Computed values

Y-Sc-Rh-Ni compound YScRhNi in No. 216, Zr_{Sc}, substitution level 1/8 by r2SCAN meta-GGA → substitution energy 0.32 eV
PbClBr in No. 62 by HISS → calculated smallest direct gap 4.895 eV
Mg3La2Zn3 in R3m, neutral La-on-Mg antisite (next to 4 La, 4 Mg and 6 Zn), 32-atom cell, from the pure elements by r2SCAN+SOC → defect formation energy 1.07 eV
titanium molybdenum niobium selenide TiMo2NbSe8 in No. 25, neutral Ti_{Mo} (site 2 of 2), 24 atoms per supercell, pure elements as reference by HSE06 hybrid DFT (remark: doubtful: it includes the strain energy of another functional's geometry) → defect formation energy -0.91 eV
TaCsAsPO8 in No. 8 by DFT (PBEsol) (remark: doubtful: two programs disagree under PBEsol) → mean electron mass 1.64 m_e
CdPbBr2I2 in No. 12, neutral Br_{I}, calculated in a cell of 36 atoms by HLE16 → calculated widest gap near the Fermi level 3.409 eV, calculated gap between filled and empty levels 3.409 eV
calcium indium germanide Ca3In4Ge2 in No. 157, Pb_{In} (12-fold site), substitution level 1/12 by DFT (PBEsol) → substitution energy 0.36 eV
Co-Pd-Pt-Cu compound Co2Pd3Pt5Cu6 in No. 1 by r2SCAN meta-GGA → density of states within about 0.4 eV of the Fermi level 0.695 states/eV per atom, spin polarisation near the Fermi level -24.29 %, largest spin moment on one atom 2.154 μB
Au-Ag-Sn compound AuAg12Sn3 in No. 38, neutral V_{Ag} (site 2 of 7), calculated in a cell of 32 atoms by HSE06 hybrid DFT → density of states within about 0.4 eV of the Fermi level 0.262 states/eV per atom
Sr-Pt-Au compound SrPtAu11 in No. 2, Ni_{Au} (next to 11 Au, 1 Pt and 1 Sr), substitution level 1/22 by r2SCAN meta-GGA (remark: doubtful: the result may have an error that comes from the set-up or the analysis) → mean distance from the doped site to its 13 nearest neighbours 3.100 Å
Si4C3Ge in Pmn21, neutral Ge vacancy, 32-atom cell, from the pure elements by optB88-vdW (remark: doubtful: it includes the strain energy of another functional's geometry) → defect formation energy -0.17 eV
OsRuP4 in P2/m, (110) surface, 5.0 Å film by BLYP → electron affinity 4.28 eV
rubidium palladium silver fluoride Rb2PdAgF6 in No. 139, neutral Ag_{i}, 30 atoms per supercell, pure elements as reference by MACE-MPA-0 (machine-learned potential) → defect formation energy 1.91 eV
Mg2Ac4Ni2O11N in P4/mmm, middle pair by CAM-B3LYP (remark: doubtful: it includes the strain energy of another functional's geometry) → interaction energy of the pair (negative for attraction) -0.489 eV
HfPo in No. 194 by DFT (PBEsol) (remark: doubtful) → mean Fermi velocity 3.778 10⁵ m/s
Hf3NbAl2C2 in P3m1, Pb substituting for Al (next to 6 Al, 3 Hf and 3 Nb), 1 in 8 by r2SCAN meta-GGA → density of states within about 0.4 eV of the Fermi level 0.298 states/eV per atom
MoCo2Al in Fm-3m, (110) surface, 6.2 Å film by r2SCAN meta-GGA → surface energy 2.66 J/m2
Sc-Ir-In compound ScIr2In in No. 225, Sn_{In}, substitution level 1/8 by TM (remark: doubtful: it includes the strain energy of another functional's geometry) → substitution energy -0.12 eV
Rh-Zn compound Rh3Zn in No. 139, neutral Zn_{Rh} (site 1 of 2), Zn-rich environment, 32 atoms per supercell by DFT (PBEsol) → defect formation energy -0.15 eV
Ge3BiGaTe6 in No. 8, neutral V_{Te} (site 2 of 6), calculated in a cell of 33 atoms by DFT-LDA → density of states within about 0.4 eV of the Fermi level 0.338 states/eV per atom
Fe-Pt compound Fe3Pt in No. 166, Pd_{Pt}, substitution level 1/8 by r2SCAN+rVV10 → density of states within about 0.4 eV of the Fermi level 0.572 states/eV per atom, spin polarisation near the Fermi level -50.89 %, net spin moment of the cell 73.19 μB, largest spin moment on one atom 3.023 μB
SrGe2P2 in No. 166, 2D slab, 1L nanosheet by r2SCAN+rVV10 → cleavage energy 0.77 J/m2
Y-Cu-Al-Ga compound Y2Cu8AlGa3 in No. 115 by r2SCAN meta-GGA → density of states within about 0.4 eV of the Fermi level 0.319 states/eV per atom, energy of mixing from YCu4Al2 and YCu4Ga2 in the I4/mmm structure -4.474 meV/atom
lutetium bismuth oxide LuBiO4 in No. 15 by HSE06 hybrid DFT → lattice constant a 7.194 Å, lattice constant b 11.01 Å, lattice constant c 5.188 Å, density 9.758 g/cm³, mean distance to the nearest neighbour 2.058 Å, β of the conventional cell 132.1 °
Sr-Pd-Zn compound Sr4PdZn3 in No. 25 by vdW-DF-C09 → density of states within about 0.4 eV of the Fermi level 0.653 states/eV per atom
Pt-Pd-Au compound PtPd2Au in No. 166, (10-10) slab, 8.0 Å thick film by r2SCAN meta-GGA → density of states within about 0.2 eV of the Fermi level 1.363 states/eV per atom
YK2SbSe4 in No. 10, P_{Se} (next to 1 Sb and 2 Y), substitution level 1/16 by DFT (PBEsol) → substitution energy 2.34 eV
RuNbO4 in P-421m by SG4 → density of states within about 0.4 eV of the Fermi level 0.352 states/eV per atom
chromium chloride CrCl3, 2D slab by DFT (PBEsol) (remark: doubtful) → mean electron mass 3.20 m_e
Zr-Al compound Zr5Al in No. 189 by rMS-RPBEl → calculated band gap 0.00 eV
molybdenum cobalt germanide MoCo3Ge4 in No. 146 by rMS-RPBEl → density of states within about 0.4 eV of the Fermi level 0.610 states/eV per atom, spin polarisation near the Fermi level -17.60 %, largest spin moment on one atom 0.856 μB
Ag3VSe4 in P-43m by PBEsol+DMFT → largest lasting moment of a d shell in the paramagnet 0.095 μB, largest instantaneous moment of a d shell 1.748 μB